Within PBEsol ΔSCF on r2SCAN+rVV10 geometries, a C atom (bonded to H and 2 C, and to 2 Ru of the surface) of intact adsorbed (benzene)(1,3-cyclohexadiene)ruthenium on bare Ru(0001) (coverage 0.99 per nm²) (remark: its lab check passed, but had no case like this; partly dissociated, with a bond stretched by over 18%; at best metastable, as a reacted form is lower) is found to have a BE(C 1s) relative to the Fermi edge with single-line experimental calibration of 284.79 eV.

A C atom (bonded to 3 H and In; one of 3 alike) of intact adsorbed InMe3 on α-cristobalite SiO2(101) with 2.4 OSiMe3 and 2.4 OH per nm² (coverage 0.61 per nm²) was studied in HSE06 ΔSCF on r2SCAN+rVV10 geometries (remark: its lab check passed, but had no case like this; one of several forms of this termination), where its C 1s core-electron binding energy (CEBE) from the adsorbate-free substrate's vacuum level on a scale anchored to one measured line equals 287.92 eV.

Within HSE06 ΔSCF on r2SCAN+rVV10 geometries, a C atom (bonded to 2 H and 2 C) of intact adsorbed EtCOOH on amorphous Al2O3 with 7.2 OH per nm² (coverage 0.90 per nm²) (remark: one small patch, and a learned potential made the glass; the surface is metastable, as it has a lower form) is found to have a C 1s core-electron binding energy (CEBE) from the adsorbate-free substrate's vacuum level on a scale anchored to one measured line of 291.25 eV.

Within RPBE ΔSCF on r2SCAN+rVV10 geometries, a C atom (bonded to O and Co, and to 3 Mo of the surface; one of 2 alike) of intact adsorbed CoCp(CO)2 on 0.5 ML O(3-fold hollow)/Mo(110)-(2×1) (coverage 0.89 × 10¹⁴ cm⁻²) (remark: its lab check passed, but had no case like this) is found to have a BE(C 1s) relative to the Fermi edge with single-line experimental calibration of 284.85 eV.

Within PBEsol ΔSCF on r2SCAN+rVV10 geometries, a C atom (in CH3; bonded to 3 H, and to O of the surface) of reacted CH2 (turned into CH3 (with H from the slab, on O)) on hydroxylated monoclinic HfO2(-111), with 2.3 terminal OH and 2.3 bridging OH per nm² (coverage 0.76 per nm²) (remark: its lab check passed, but had no case like this; other products may be lower) is found to have a C 1s core-electron binding energy (CEBE) from the adsorbate-free substrate's vacuum level on a scale anchored to one measured line of 290.90 eV.

Within r2SCAN ΔSCF on r2SCAN+rVV10 geometries, a C atom (in C2H5; bonded to 3 H and C) of reacted ZnEt2 (split into C2H5Zn (on Ni and Si) and C2H5 (on Si)) on pristine (010) facet of Pnma NiSi (smallest lattice constant b) (coverage 0.44 × 10¹⁴ cm⁻²) (remark: its lab check passed, but had no case like this; the thin slab distorts; the surface is metastable, as it has a lower form; other products may be lower) is found to have a BE(C 1s) relative to the Fermi edge with single-line experimental calibration of 284.28 eV.

Within PBEsol ΔSCF on r2SCAN+rVV10 geometries, a C atom (bonded to H, 2 C and Mg; C-C 1.39 to 1.47 Å, C-Mg 2.56 Å) of intact adsorbed MgCp2 on amorphous InGaZnO4 with a surface OH density of 6.9 nm⁻² (coverage 0.86 × 10¹⁴ cm⁻²) (remark: its lab check passed, but had no case like this; one small patch, and a learned potential made the glass; the surface is metastable, as it has a lower form; partly dissociated, with a bond stretched by over 18%; a bond of the surface opens) is found to have a C 1s core-electron binding energy (CEBE) from the adsorbate-free substrate's vacuum level on a scale anchored to one measured line of 288.81 eV.

A C atom (in C8H13Pt; bonded to H and 2 C) of reacted Pt(MeCp)Me3 (split into C8H13Pt (on W) and CH3 (on W)) on bare W(110) (coverage 0.88 per nm²) was studied in RPBE ΔSCF on r2SCAN+rVV10 geometries (remark: its lab check passed, but had no case like this; other products may be lower), where its BE(C 1s) relative to the Fermi edge with single-line experimental calibration equals 283.60 eV.

A C atom (in C9H24HfN3; bonded to 3 H and N; one of 3 alike) of the adsorbed product of the step Si-H* + Hf(NEtMe)4 → Si-Hf(NEtMe)3* + HNEtMe on Si(111) with a full monolayer of H, one bound to each top Si atom (coverage 0.87 × 10¹⁴ cm⁻²) was studied in HSE06 ΔSCF on r2SCAN+rVV10 geometries (remark: its lab check passed, but had no case like this; the product may have lower forms), where its C 1s core-electron binding energy (CEBE) from the adsorbate-free substrate's vacuum level on a scale anchored to one measured line equals 290.64 eV.

A C atom (bonded to 2 H, C and Al; one of 3 alike) of intact adsorbed AlEt3 on amorphous Si3N4 bearing 4.3 NH2 groups and 4.3 NH groups per square nanometer (coverage 0.86 × 10¹⁴ cm⁻²) was studied in HSE06 ΔSCF on r2SCAN+rVV10 geometries (remark: its lab check passed, but had no case like this; one small patch, and a learned potential made the glass; the surface is metastable, as it has a lower form), where its C 1s core-electron binding energy (CEBE) from the adsorbate-free substrate's vacuum level on a scale anchored to one measured line equals 286.91 eV.

A C atom (in C12H13Ru; bonded to H, 2 C and Ru; one of 5 alike) of reacted (benzene)(1,3-cyclohexadiene)ruthenium (split into C12H13Ru (on Al and Ru) and H (on Ru)) on clean RuAl(110) surface (coverage 1.00 × 10¹⁴ cm⁻²) was studied in PBEsol ΔSCF on r2SCAN+rVV10 geometries (remark: its lab check passed, but had no case like this; other products may be lower), where its BE(C 1s) relative to the Fermi edge with single-line experimental calibration equals 284.33 eV.

A C atom (in C9H17N2Zr; bonded to 3 H and N; one of 4 alike) of the adsorbed product of the step O-H* + ZrCp(NMe2)3 → O-Zr(C5H5)(NMe2)2* + HNMe2 on hydroxyl-terminated hexagonal La2O3(0001) with a surface OH density of 10.0 nm⁻² (coverage 0.83 × 10¹⁴ cm⁻²) was studied in r2SCAN ΔSCF on r2SCAN+rVV10 geometries (remark: its lab check passed, but had no case like this; one of several forms of this termination; the surface is metastable, as it has a lower form; the product may have lower forms; a little less sure, as it converged slowly), where its C 1s core-electron binding energy (CEBE) from the adsorbate-free substrate's vacuum level on a scale anchored to one measured line equals 289.11 eV.

Within PBEsol ΔSCF on r2SCAN+rVV10 geometries, a C atom (bonded to 2 H and 2 C; 4.1 Å above the adsorbate-free surface's top heavy atom) of intact adsorbed Ru(EtCp)2 on Ir(111), with a quarter layer of O in fcc hollows (2×2) (coverage 0.98 per nm²) (remark: its lab check passed, but had no case like this; partly dissociated, with a bond stretched by over 18%; the hole is probably overscreened in this small cell; a charge-transfer final state, so the main line may lie higher) is found to have a BE(C 1s) relative to the Fermi edge with single-line experimental calibration of 285.83 eV.

A C atom (bonded to 3 H and C; one of 2 alike) of gaseous diethylzinc (ZnEt2) (free molecule) was studied in r2SCAN ΔSCF on r2SCAN+rVV10 geometries (remark: its lab check passed, but lacked some of these elements), where its C 1s CEBE (vs. vacuum, calibrated to one measured line) equals 290.37 eV, its shift in C 1s core ionisation energy relative to carbon attached to 4 H in CH4 gas equals -0.47 eV, its initial-state contribution to the carbon 1s chemical shift from carbon with 4 bonded hydrogen neighbours in CH4 vapour equals 0.18 eV and its C 1s BE shift due to final-state effects, referenced to C with 4 bonded H neighbors in CH4 vapor equals -0.65 eV.

Within PBEsol ΔSCF on r2SCAN+rVV10 geometries, a C atom (in C7H18NSi, which has no bond to the surface; bonded to 2 H and 2 C; one of 2 alike) of reacted trimethyl(pyrrolidino)silane (turned into C7H18NSi (with H from the slab, with no bond to the surface)) on TiN(111), with a full layer of O in the places of the next N, and H on one O in three (coverage 1.08 per nm²) (remark: its lab check passed, but had no case like this; an idealized termination; other products may be lower; the hole is probably overscreened in this small cell; a charge-transfer final state, so the main line may lie higher) is found to have a BE(C 1s) relative to the Fermi edge with single-line experimental calibration of 286.51 eV.

A C atom (bonded to 2 H and C, and to Al of the surface) of intact adsorbed C2H4 on clean AlN(10-10) surface (coverage 1.08 × 10¹⁴ cm⁻²) was studied in HSE06 ΔSCF on r2SCAN+rVV10 geometries (remark: its lab check passed, but had no case like this), where its C 1s core-electron binding energy (CEBE) from the adsorbate-free substrate's vacuum level on a scale anchored to one measured line equals 287.90 eV.

A C atom (bonded to 2 H and 2 C) of gaseous N,N-dimethylpropylamine (NMe2Pr) (free molecule) was studied in RPBE ΔSCF on r2SCAN+rVV10 geometries, where its C 1s CEBE (vs. vacuum, calibrated to one measured line) equals 290.42 eV and its shift in C 1s core ionisation energy relative to carbon attached to 4 H in CH4 gas equals -0.42 eV.

A C atom (bonded to H and 2 C, and to Rh of the surface; C-C 1.47 to 1.50 Å, C-surface Rh 2.09 Å) of intact adsorbed Ru(EtCp)2 on Rh(111) (clean surface) (coverage 1.01 × 10¹⁴ cm⁻²) was studied in RPBE ΔSCF on r2SCAN+rVV10 geometries (remark: its lab check passed, but had no case like this; partly dissociated, with a bond stretched by over 18%), where its BE(C 1s) relative to the Fermi edge with single-line experimental calibration equals 283.66 eV.